{"compound": "Sr2NiI", "space_group": "P21/m", "system": "on the lattice of Sr2PtI", "method": "HSE", "calculated E_g [eV]": 0.00}
{"compound": "BaMn₂Ge₂", "space_group": "I4/mmm, no. 139", "system": "(110)-layered antiferromagnetic order", "method": "GGA-PBEsol", "calculated E_g [eV]": 0.00}
{"compound": "SrAsF", "space_group": "Cmcm, no. 63", "method": "TPSS", "calculated E_g [eV]": 0.00}
{"compound": "NbW3S3Se5", "space_group": "P3m1", "system": "-2% biaxial strain in the (0001) plane", "method": "HSE06+D3(BJ)", "calculated E_g [eV]": 0.00}
{"compound": "Ti₃Ru₃GeSi₂", "space_group": "P6̄2m, no. 189", "method": "r²SCAN", "calculated E_g [eV]": 0.00}
{"compound": "KSiN5O2", "space_group": "P21/c", "method": "HSE12", "calculated E_g [eV]": 3.09}
{"compound": "TaPtSe3Te", "space_group": "Cm", "system": "+2% biaxial strain in the (100) plane", "method": "HSE06+D3(BJ)", "calculated E_g [eV]": 0.00}
{"compound": "Zr4Fe2Pt2SbAs3", "space_group": "C2", "method": "B3PW91", "calculated E_g [eV]": 1.95}
{"compound": "Co₄Ga₃Sn", "space_group": "P4/mmm, no. 123", "system": "+0.75% axial strain in the [100] direction", "method": "GGA-PBEsol", "calculated E_g [eV]": 0.00}
{"compound": "BaCaSnBiO₆", "space_group": "F4̄3m, no. 216", "method": "HSE", "calculated E_g [eV]": 0.00}
{"compound": "SrPbHf₂O₆", "space_group": "Imm2, no. 44", "system": "(100) plane strained biaxially by +0.75%", "method": "r²SCAN", "calculated E_g [eV]": 3.97}
{"compound": "SrPbHgO₂Cl₂", "space_group": "Cm, no. 8", "system": "same cell size and shape as BaPbHgO₂Cl₂", "method": "HSE", "calculated E_g [eV]": 4.03}
{"compound": "BaSrSnO₄", "space_group": "Cmcm, no. 63", "method": "GGA-PBEsol", "calculated E_g [eV]": 2.78}
{"compound": "Zr₂V₂B₃", "space_group": "C2/m, no. 12", "system": "same cell size and shape as Zr₂V₂C₃", "method": "GGA-PBEsol", "calculated E_g [eV]": 0.00}
{"compound": "V₂CoPd₉", "space_group": "P4/mmm, no. 123", "method": "r²SCAN", "calculated E_g [eV]": 0.00}
{"compound": "MgAl₂O₄", "space_group": "R3m, no. 160", "method": "r²SCAN", "calculated E_g [eV]": 5.66}
{"compound": "C4H8CuN2O4", "space_group": "P21/c", "system": "at 6 GPa", "method": "r2SCAN+D3(BJ)", "calculated E_g [eV]": 1.61}
{"compound": "Sr₂MgBi₂", "space_group": "Cmc2₁, no. 36", "method": "r²SCAN", "calculated E_g [eV]": 1.01}
{"compound": "V₅Al", "space_group": "C2/m, no. 12", "system": "same cell size and shape as Cr₅Al", "method": "SCAN", "calculated E_g [eV]": 0.00}
{"compound": "Sc₅Ag₄In", "space_group": "P4/mmm, no. 123", "system": "(001) plane strained biaxially by +1.5%", "method": "TPSS", "calculated E_g [eV]": 0.00}
{"compound": "CS₂", "space_group": "Pa3̄, no. 205", "method": "DD-RSH-CAM", "calculated E_g [eV]": 6.23}
{"compound": "Hf₆CoSe₂", "space_group": "P6̄2m, no. 189", "system": "uniaxial ε_[11̄00] = +2.4%, ε_⊥ = 0", "method": "r²SCAN", "calculated E_g [eV]": 0.00}
{"compound": "Pd₈Tl", "space_group": "I4/mmm, no. 139", "system": "same cell size and shape as Pd₈Al", "method": "r²SCAN", "calculated E_g [eV]": 0.00}
{"compound": "Ge₂ZnS₂Te", "space_group": "P3̄m1, no. 164", "system": "same cell size and shape as Ge₂SnS₂Te", "method": "HSE", "calculated E_g [eV]": 0.55}